Calculated properties

r2SCAN meta-GGA predicts that a neutral Si monovacancy (VSi) (next to 4 Si) in a sheet of Si2Se (24 atoms per supercell) (remark: doubtful) has an electron affinity of 4.70 eV.

DFT (PBEsol) predicts that Ag5Cu2 in C2/m, No. 12 has a formation energy of 0.05 eV/atom.

MS-B86bl predicts that a neutral Al monovacancy (VAl) in Sc2Ga2Al in P4/mbm, No. 127 (30 atoms per supercell) has a density of states within about 0.4 eV of the Fermi level of 0.508 states/eV per atom.

DD-r²SCANH gives Bi4Ta2O11 in P-1, No. 2 a theoretical widest gap near the Fermi level of 4.624 eV and a theoretical gap between filled and empty levels of 4.624 eV.